First-principles data

WC gives ScInAlN3 (P3m1, No. 156) a theoretical band gap of 0.97 eV.